Simulation summary

With r2SCAN+SOC, we obtain for Co$_4$CuPd [P$\bar{6}$, No. 174] a net magnetic moment μ of 1.3 μ_B/atom. With LDA, we obtain for NTiY$_3$ [Pm$\bar{3}$m, No. 221] (remark: doubtful) a net magnetic moment μ of 0.3 μ_B/atom. Calculations on AlB2N2P [P3m1] with r2SCAN yield a mass per unit volume of 3.161 g cm⁻³, a nearest-neighbor distance averaged over all atoms of 1.747 Å, an a of 2.987 Å, a unit-cell parameter c of 7.316 Å and a ⟨d$_{NN}$⟩ (P site, 4-fold coordination) of 1.899 Å. With PBEsol+DMFT, we obtain for TiTa2NiAl8 [Pmm2] a calculated bandgap of 0.0 eV. Calculations on FeMnNi$_4$Pd$_2$ [Pmm2, No. 25] with r2SCAN yield a net magnetic moment μ of 1.3 μ_B/atom. With PET-OMAD-S (machine-learned potential), we obtain for CdY$_2$Zn$_2$ [P4/mbm, No. 127] a lowest optical-branch frequency at the BZ center (negative for an imaginary mode) of 64.67 cm^-1. With PBEsol, we obtain for Al$_5$AsP$_2$Sb$_2$ [R3m, No. 160] (R3m chemical order, 43% hetero-pairs) an energy relative to the R3m ordering with 29% unlike pairs of 1.411 meV atom⁻¹. With r2SCAN+D3(BJ), we obtain for Bi3SbS2Te4 [R3m] (-2.4% biaxial strain in the (0001) plane) an atomic volume of 30 Å³ per atom. Calculations on BMn$_2$ [I4/mcm, No. 140] with r2SCAN yield a DOS within ~0.2 eV of E$_F$ of 0.782 states/eV per atom. With HSE06, we obtain for BeCdO$_4$Sn [I$\bar{4}$, No. 82] a bulk modulus B of 95 GPa. With r2SCAN, we obtain for AlGa$_3$In$_2$Zn$_2$ [Immm, No. 71] a mass per unit volume of 6.593 g cm⁻³ and a nearest-neighbor distance averaged over all atoms of 2.933 Å. With HSE06, we obtain for Al$_3$CoNi$_3$Pt [Amm2, No. 38] ((010) plane strained biaxially by +0.5%) an atomic volume of 12 Å³ per atom. Calculations on Pd$_{12}$Ti$_2$V [I4/m, No. 87] with SevenNet-0 (machine-learned potential) yield a single-crystal elastic constant C44 of 68.66 GPa, a Hill-averaged Poisson ratio of 0.417, a v$_L$ (polycrystal) of 4.552 km/s, a polycrystalline shear wave velocity of 1.715 km/s and a θ$_D$^el of 234.1 K. With SevenNet-l3i5 (machine-learned potential), we obtain for AuBi$_4$Fe [P2/m, No. 10] a bulk modulus B of 64 GPa. With PET-MAD-S 1.6 (machine-learned potential), we obtain for As$_2$In$_6$N$_3$P [P3m1, No. 156] (P3m1 chemical order, 17% hetero-pairs) a bulk modulus B of 85 GPa. Calculations on D1a Ni$_4$W ((110) plane strained biaxially by +1.5%) with PBEsol yield a DOS within ~0.2 eV of E$_F$ of 0.954 states/eV per atom, a strain-induced change in total energy of 5.774 meV atom⁻¹ and a direction-averaged in-plane stress σ$_{ip}$ (positive for tension) of 5.346 GPa. With r2SCAN, we obtain for Cu2HfSSe2 [C2/m] a calculated bandgap of 0.8 eV. Calculations on BC$_3$Hf$_4$ [Pm$\bar{3}$m, No. 221] (+1.6% uniaxial deformation along [111]) with r2SCAN yield a calculated bandgap of 0.0 eV. Calculations on AsMgPSi [C2, No. 5] (I212121-ordered) with LDA yield a calculated bandgap of 1.1 eV. Calculations on Au5Cu3 [I4mm] with HSE03 yield a bulk modulus B of 138 GPa. Calculations on W2S3Se [Cm] (-1.2% biaxial strain in the (100) plane) with LDA yield a calculated bandgap of 1.0 eV. With r2SCAN+rVV10, we obtain for Li$_{14}$Mn$_2$O$_9$ [P$\bar{3}$, No. 147] ((0001) plane strained biaxially by +3%) a largest single-site spin moment (m$_{max}$) of 3.990 μ_B, a strain-induced change in total energy of 7.338 meV atom⁻¹ and a direction-averaged in-plane stress σ$_{ip}$ (positive for tension) of 4.099 GPa. Calculations on Ta3Sn [Pm-3n] (at 6 GPa) with HSE06 yield a calculated bandgap of 0.0 eV. When Ta3Sn (A15, Pm-3n) at ambient pressure is measured, the band gap is 0 eV (a metal, no gap). With rev-vdW-DF2, we obtain for LaOBr [P4/nmm] a m$_h$* (harmonic average over directions) of 0.730 m_0. With LDA, we obtain for HfSi [Fm$\bar{3}$m, No. 225] an enthalpy of formation of -0.6 eV/atom. As measured, HfSi (Pnma) has a formation enthalpy of -142 kJ/mol (298 K). Calculations on Cs3AuGe4 [Pmmn] (-1% uniaxial strain along [010]) with r2SCAN yield a strain-induced change in total energy of 0.350 meV atom⁻¹ and an applied uniaxial stress (σ > 0 for tension) of -0.222 GPa. With PET-OMAD-S (machine-learned potential), we obtain for GeSiTa [P3$_1$12, No. 151] (-2.4% uniaxial deformation along [0001]) a strain-induced change in total energy of 9.146 meV atom⁻¹ and an applied uniaxial stress (σ > 0 for tension) of -8.255 GPa. Calculations on orthorhombic BW with HISS+SOC yield a DOS within ~0.2 eV of E$_F$ of 0.314 states/eV per atom and a mean carrier speed at the Fermi energy of 7.748 10⁵ m/s. Calculations on Pb$_3$Pd$_4$Sr$_2$Zn [P$\bar{4}$m2, No. 115] with r2SCAN yield a DOS within ~0.2 eV of E$_F$ of 0.481 states/eV per atom. Calculations on Ga$_3$InP$_2$Sb$_2$ [Cmm2, No. 35] (at the lattice parameters of InAl$_3$P$_2$Sb$_2$) with PBEsol yield a Hill-averaged shear modulus G$_H$ of 33.14 GPa, a Young's modulus (Voigt–Reuss–Hill average) of 83.41 GPa, a Hill-averaged Poisson ratio of 0.259, a v$_L$ (polycrystal) of 4.476 km/s, a polycrystalline shear wave velocity of 2.554 km/s and a θ$_D$^el of 286.3 K. Calculations on Hg2SiSe4 [I-42m] (on the lattice of Hg2SiS4) with r2SCAN yield a Hill-averaged shear modulus G$_H$ of 12.19 GPa, a Young's modulus (Voigt–Reuss–Hill average) of 34.07 GPa, a single-crystal elastic constant C11 of 74.77 GPa, a single-crystal elastic constant C12 of 37.45 GPa and a single-crystal elastic constant C13 of 52.51 GPa. With GW (G0W0@r2SCAN), we obtain for AsBaP$_2$ [P$\bar{1}$, No. 2] a calculated bandgap of 1.2 eV.